{"compound": "the reaction CHCHC* → CCHC* + H* on Rh(111) precovered with 7.9 O per nm²", "system": "1.01 nm² cell", "method": "RPBE//rev-vdW-DF2", "remark": "the layer rearranges into a higher form than its reference, and a lower one may exist; the search may have missed a lower arrangement of the layer", "activation energy from the adsorbed reactant [eV]": 1.03, "reverse activation energy relative to the separately adsorbed products [eV]": 0.31, "TS energy shift, covered minus clean surface, gas-referenced [eV]": 2.01}
{"compound": "isolated neutral Fe–Tc diatomic system", "system": "lowest electronic state found, classical scattering by the repulsive part of the potential, by centre-of-mass energy", "method": "scalar-relativistic MP2", "remark": "not checked against measurements; less sure, as one determinant describes the pair poorly; far from CCSD(T), as second order isn't enough", "cross section for momentum transfer at an energy of 100 eV [Å²]": 3.53, "cross section for momentum transfer at an energy of 300 eV [Å²]": 2.34, "cross section for momentum transfer at an energy of 1000 eV [Å²]": 1.36, "cross section for momentum transfer at an energy of 3000 eV [Å²]": 0.724}
{"compound": "tetragonal (P42/nmc) ZrO2 with Sc on 6.25% of the cation sites and compensating vacancies on 1.56% of the O sites", "system": "clamped to the polar phase's (001) plane at -1% biaxial strain, in its own lowest orientation, one quasi-random Zr30Sc2O63 cell", "method": "r2SCAN+rVV10", "remark": "not checked against measurements", "theoretical VBM–CBM gap (counting any defect levels) [eV]": 4.42}
{"compound": "tetragonal (P42/nmc) HfO2 doped with 18.8 at.% Ge (cation basis)", "system": "stress-free, one quasi-random Hf26Ge6O64 cell", "method": "DFT-PBEsol", "remark": "the same calculation in r2SCAN+rVV10 missed its lab check; the tetragonal cell is distorted, and is tetragonal only on average", "average clamped static dielectric constant": 27.9, "minimum principal value of the static relative permittivity tensor at fixed strain": 17.1, "intermediate principal low-frequency dielectric constant at constant strain, ionic plus electronic": 26.5, "highest principal component of the static clamped-strain permittivity": 40.2}
{"compound": "bare (-111)-oriented monoclinic HfO2 surface", "system": "one impact of a neutral 50 eV Ar atom, incident along the normal, on a line that passes 0.83 Å from O 1.0 Å below the top and 1.46 Å from Hf 1.5 Å below the top, slab at 0 K", "method": "RPBE on r2SCAN geometries", "remark": "not checked against measurements; one trajectory, not a mean", "lasting change in total energy on going from the undisturbed target and free incident particle to the relaxed target plus any departed particles at rest [eV]": 1.13}
{"compound": "an isolated pair of neutral B and Ne atoms", "system": "lowest electronic state found, head-on collision, by centre-of-mass energy", "method": "scalar-relativistic r2SCAN", "remark": "not checked against measurements", "distance of closest approach r0 at E = 1 eV [Å]": 1.711, "distance of closest approach r0 at E = 3 eV [Å]": 1.324, "distance of closest approach r0 at E = 10 eV [Å]": 1.003, "distance of closest approach r0 at E = 30 eV [Å]": 0.786, "distance of closest approach r0 at E = 100 eV [Å]": 0.578, "distance of closest approach r0 at E = 300 eV [Å]": 0.4004}
{"compound": "restructured amorphous SiO2 surface bearing OH groups following uptake of 4.1 HF per nm²", "system": "1.45 nm² cell", "method": "r2SCAN+rVV10", "remark": "a rebuilt layer, which a real surface needn't reach; one patch of a glass that a learned potential made", "E_vac(modified) − E_vac(unmodified), each relative to the potential deep in the slab [eV]": 0.25}
{"compound": "zinc-blende indium phosphide", "system": "Ga-on-P substitution, net spin 2 μB at charge 0 and 1 μB at charge -1", "method": "DFT-r2SCAN", "remark": "the spin is unsure; such values missed their lab check", "0 K emission peak width (FWHM) for capture of a CBM electron by the 0 charge state [eV]": 0.13, "free-to-bound emission linewidth at 0 K (hole capture in charge state -1) [eV]": 0.13}
{"compound": "reaction SiH2(OH)-Si(OH)3 + HF (Si-Si cleavage, aqueous, Si cluster model)", "system": "3 further explicit waters, etchant at 1 mol/L, associative path", "method": "LC-ωPBE-D3(BJ)/SMD//B3LYP-D4", "remark": "this method missed its lab check; the change with temperature is unreliable", "log10(k_Eyring/s⁻¹) per bond at 80 °C with 1 mol/L etchant": -4.6}
{"compound": "the aqueous equilibrium [Hf(OH)4(H2O)2] + HNO2 ⇌ [Hf(NO2)(OH)3(H2O)2] + H2O", "system": "ligand, in any protonation state: nitrite", "method": "ωB97M-V/SMD//B3LYP-D4 with no outer waters", "remark": "not checked against measurements, and ωB97M-V/SMD's mean absolute error on binding constants is 8.1 log units", "log K at 25 °C": 5.0, "ΔG° of reaction at 25 °C [kJ/mol]": -28.3}
{"compound": "β-phase Si3N4 (0001) surface with areal densities of 6.0 NH2/nm² and 6.0 NH/nm²", "system": "band of the Si-N stretch of NH2 bonded to Si (mixed with the motion of the slab's own bonds; 3 modes per cell) at the reacting site before the step N-H* + Hf(NEtMe)4 → N-Hf(NEtMe)3* + HNEtMe, 1.5 nm² cell", "method": "rev-vdW-DF2", "remark": "not checked against measurements", "absolute IR intensity A per cell (E-field perpendicular to the surface) [km/mol]": 56}
{"compound": "non-crystalline In–Ga–Zn oxide with [In]:[Ga]:[Zn] = 3:1:2", "system": "Zn atom (bonded to 4 O at 1.93 to 2.06 Å), defect-free, quenched sample 3", "method": "HSE06 on r2SCAN geometries", "remark": "such values missed their lab check; a learned potential made the glass", "⁶⁷Zn quadrupole coupling C_Q (eQV_zz/h) [MHz]": 29.2}